Simulation summary

crystal & symmetry & case & theory & remark & result & experimental value \\
\hline
Rb2SeCl4IBr & I4mm & -1.2% biaxial strain in the (110) plane & r2SCAN+D3(BJ)-ATM & - & average high-frequency dielectric constant 3.927; direction-averaged n(0) 1.982 & - \\
InAuGe & #216 & - & PET-OMAD-S (machine-learned potential) & - & lowest Γ-point phonon frequency excluding acoustic modes (imaginary reported as negative) 43.21 cm^-1 & - \\
GaAgMg2S4 & #121 & - & PBEsol & without LO-TO splitting & highest optical phonon frequency at Γ 352 cm^-1 & - \\
WMgS4 & #13 & - & PET-OMAD-S (machine-learned potential) & - & Hill-averaged shear modulus G_H 19.00 GPa; Young's modulus E in the Hill approximation 51.93 GPa; ν_VRH 0.366; polycrystalline longitudinal sound velocity 4.406 km/s; polycrystalline transverse sound velocity 2.022 km/s; elastic Debye temperature θ_D 249.8 K & - \\
MgNbVO2F8 & Cm & +3.6% uniaxial strain along [100], other dimensions held & r2SCAN+rVV10 & - & computed energy band gap 3.15 eV & - \\
Se2Cl & C2/m & - & TM & doubtful: it includes the strain energy of another functional's geometry & formation enthalpy -0.16 eV atom⁻¹ & - \\
CuLaO2 & #194 & - & PET-MAD-S 1.6+D3(BJ) (machine-learned potential) & - & bulk modulus K 107 GPa & CuLaO2 (delafossite, R-3m): bulk modulus = 154 GPa (powder, 298 K, 3rd-order Birch-Murnaghan fit, high-pressure XRD) \\
SnLa2Se & #123 & - & HSE06 & - & elastic Debye temperature θ_D 240.8 K & - \\